DFT results

IrCoCuAl (space group F-43m) / HSE03 / density of states within about 0.2 eV of the Fermi level: 0.314 states/eV per atom / spin polarisation near the Fermi level: -22.71 % / largest spin moment on one atom: 1.813 μB
Ba4Au3 (space group C2/m) / HSE06 hybrid DFT / volume: 43 Å³/atom
BaV2F6 (space group P-31m), (11-20) surface, 5.5 Å film / HISS (remark: not the ground state) / calculated band gap: 3.8 eV
CaNi3CuB (space group P6/mmm), Co replacing Cu (Co_Cu), 1 in 6 / r2SCAN meta-GGA / density of states within about 0.4 eV of the Fermi level: 0.414 states/eV per atom / spin polarisation near the Fermi level: -13.66 % / net spin moment of the cell: 2.134 μB / largest spin moment on one atom: 1.960 μB
K2NiF4-type Ca2GeO4 (space group I4/mmm) / DFT (PBEsol) (remark: doubtful: it relaxed to a cell whose proportions differ from the given one's by over 8%) / mean electron effective mass: 0.43 m_e
TiNb2Ru6Al3 (space group Immm), (001) slab, 19.4 Å film / HSE06 hybrid DFT / density of states within about 0.2 eV of the Fermi level: 0.253 states/eV per atom
CsCaI3 (space group Cmcm), Se replacing I (Se_I) (5-fold site), 1 in 18 / DD-RSH-CAM (remark: doubtful) / calculated widest gap near the Fermi level: 3.332 eV
ZrOsAs (space group P-62m), (10-10) surface, 22.7 Å film / DFT (PBEsol) / work function: 3.8 eV
Pd2AuBi4 (space group R-3m), (10-11) surface, 11.8 Å film / DFT-LDA (remark: doubtful) / density of states within about 0.2 eV of the Fermi level: 0.335 states/eV per atom
Co4Ni (space group C2/m) / MEAM (force field) / shear modulus (Hill average): 87.38 GPa / Young's modulus (Hill average): 229.3 GPa / Poisson's ratio (Hill average): 0.312 / longitudinal speed of sound in a polycrystal: 6.006 km/s / transverse speed of sound in a polycrystal: 3.139 km/s / elastic Debye temperature: 469.7 K
Li2MgRuO4 (space group P2/m), neutral Li on the Ru site (Li_Ru), 32-atom cell / DFT-LDA (remark: doubtful: the moment doesn't fit the electron count, so bands are partly filled on this k-mesh) / net spin moment of the cell: 8.511 μB / largest spin moment on one atom: 1.739 μB
In2Ga2S5Se (space group C2), neutral S vacancy (V_S) (site 2 of 3), 30-atom cell / PBE0 / calculated widest gap near the Fermi level: 0.725 eV
CsCl-type YZn, Al replacing Zn (Al_Zn), 1 in 16 / SevenNet-l3i5 (machine-learned potential) / substitution energy: -0.1 eV
Sc2TiN3 (space group I4/mmm), P replacing N (P_N) (next to 5 Sc and 1 Ti), 1 in 15 / PET-OMat-S (machine-learned potential) / substitution energy: 3.6 eV
CdCuBi4S8 (space group C2/m) / BLYP / density of states within about 0.4 eV of the Fermi level: 0.295 states/eV per atom
TaFe (space group Pm-3m), (110) slab, 6.4 Å film / DFT (PBEsol) / mean distance to the nearest neighbour: 2.544 Å / distance between the film's outermost nuclei: 4.319 Å / shortest distance between two atoms: 2.460 Å